formula  system  method  remark  isotropic part of the C-13 hyperfine tensor on the atom with the most spin, charge state +1 [MHz]
interstitial carbon close to the interface of SiO2 with the (11-20) face of 4H-SiC  4.7 Å into the amorphous SiO2 from interface 1, bonded to 2 O + 1 Si at charge +2, bonded to 1 O + 2 Si at charge -2  HSE  one site in one model; the defect moves or rebonds away from this site; this method missed its lab check  186.9